Formula, Symmetry, System, Theory, Remark, Result
HI* + Cl* → HCl* + I* over Rh(111) at an Cl precoverage of 6.0 per nm², -, in-plane cell area 1.01 nm², optB88-vdW//rev-vdW-DF2, "the same calculation in rev-vdW-DF2 missed its lab check on clean surfaces' barriers; the barrier may be too low, as DFT didn't follow the whole path; DFT didn't follow the whole path", "E_a relative to separately adsorbed reactants 0.62 eV; E_a,rev (from separately adsorbed products) 1.21 eV"
the reaction Si3H8* → SiH3SiHSiH3* + H* on Si-terminated PtSi(011) (axes b < a < c) precovered with 3.8 CH2CHCH2 per nm², -, 1.58 nm² cell, optB88-vdW//rev-vdW-DF2, the same calculation in rev-vdW-DF2 missed its lab check on clean surfaces' barriers, "energy barrier for the surface reaction from the adsorbed initial state 1.30 eV; E_a,rev (from separately adsorbed products) 2.02 eV; transition-state level on the energy profile, with the gas-phase reactant as zero 0.64 eV; ΔE_a,app (covered − clean), with gas-phase reference states 1.02 eV"
reaction tmeda* → CH3N(CH2)CH2CH2N(CH3)CH3* + H* on Al-terminated Ni2Al3(10-11), -, tmeda: tetramethylethylenediamine, harmonic transition-state theory on RPBE//rev-vdW-DF2, -, "base-10 logarithm of the forward reaction rate constant in s⁻¹ at 200 °C 0.1; base-10 logarithm of the forward reaction rate constant in s⁻¹ at 300 °C 2.3; base-10 logarithm of the forward reaction rate constant in s⁻¹ at 400 °C 3.9; log₁₀(k_−1/s⁻¹), reverse step, per site with θ = 1 for each reacting adsorbate, T = 300 °C -2.8; log₁₀ of the surface reaction probability per collision from the gas phase at 300 °C -16.2"
4H-SiC, P63mc, "P on C's site next to vanadium (V, which isn't a vacancy) on Si's site, 4H polytype, charge 0, spin 1, on the quasi-cubic site of C and the quasi-cubic site of Si, about C3v symmetry, nucleus: V with 4 C at 1.99 to 2.47 Å and 1 P at 2.28 Å, part of the defect and with the most spin", r²SCAN on HSE06 geometries, -, Voronoi spin population of the atom 1.675 electrons
"SiO2(101) (α-cristobalite, 4.9 single silanols/nm²)", -, "band of the Si-O stretch of OH bonded to Si (mixed with the symmetric N-C stretch of CH3 bonded to N; one mode per cell) at the reacting site after the step O-H* + HfCp(NMe2)3 → O-Hf(NMe2)3* + CpH, in-plane cell area of 1.6 nm²", rev-vdW-DF2, the product may have lower forms, mean bond length ⟨r⟩ of the stretching bonds 1.620 Å
TiN(001)/m-HfO2(010)/TiN(001) stack with 7.5 excess O nm⁻² and an interstitial C, -, "0.7 angstrom from the electrode's outer atomic plane at interface no. 1, 9.4×10¹³ per square centimetre", r2SCAN, one site in one model; another form of the defect shifts it differently; only its sign was checked against measurements, electron injection barrier shift (positive = EWF increase) 0.02 eV
Ge–O bond cleavage in Ge(OH)3-OSiH3 (a cluster model of SiGe oxide) by H3PO4 in aqueous solution, -, "microsolvated with 1 extra H2O, 1 mol·L⁻¹ etchant, associative (via adduct)", LC-ωPBE-D3(BJ)/SMD//B3LYP-D4, this method missed its lab check, G(product complex) − G(separated reactants) at 25 °C 17.1 kJ mol⁻¹
"BPSG (Si28B6P4O75 model, Si:B:P = 14:3:2)", -, "reaction Si-O + HBr → Si-Br + H-O of one molecule with one Si-O bond, single typical site: bond length 1.61 Å, Si under attack with 4 O neighbors, departing O with 2 Si neighbors and a bond angle of 150°", r²SCAN+rVV10, this method missed its lab check on reaction energies; the glass is a bond-switching model, "ΔG_rxn (25 °C, each gas at 1 bar) 1.73 eV; ΔG_rxn (400 °C, each gas at 1 bar) 2.31 eV; ΔG_rxn (900 °C, each gas at 1 bar) 3.04 eV"
interfacial B at coincident Ru(0001)/w-AlN(000-1) (N-terminated), -, "0.76 nm² of interface per solute atom, surface cell ratio 4:3, relative rotation 30°, residual AlN strain 0.5% / 0.5%", r2SCAN, "this method missed its lab check; an idealized interface, with no sites tried inside the AlN", "Rice-Wang change in cleavage work per impurity atom (negative when embrittling), impurity left on the Ru side of the cleaved interface -0.35 eV; W_sep(segregated) − W_sep(clean), solute on the Ru free surface -0.07 J m⁻²"
wurtzite AlN, -, "complex formed by Al-site Hf and Al-site Li, most favourable atomic arrangement for each defect charge", DD-r²SCAN, not checked against measurements, "relaxation volume in charge state 0 10.4 Å³; dE_f/dε for biaxial strain in the (001) plane, tension positive, q = 0 -330 meV/%; rate of change of the formation energy with uniaxial-stress tensile strain along [100], q = 0, lowest value over orientations -128 meV/%; maximum ∂E_form/∂ε over orientations, uniaxial tension along [100] with lateral relaxation, charge state 0 -106 meV/%"
one B atom on free-standing monolayer h-BN with a six-atom hole (one ring), -, where it lands, RPBE-D3(0) on r²SCAN+rVV10 geometries, -, total magnetic moment μ_tot (spin contribution) 1 Bohr magnetons
CH adsorbed on Al/Co-terminated CoAl(110) precovered with 14.3 Al per nm², -, 0.91 nm² cell, r²SCAN+rVV10//rev-vdW-DF2, the same calculation in rev-vdW-DF2 missed its lab check on clean surfaces; the surface itself rearranges; the slab's lower magnetic state isn't used, formation energy relative to CH4(g) and H2(g) 0.92 eV; adsorption energy difference from the bare surface (positive if weaker) 0.02 eV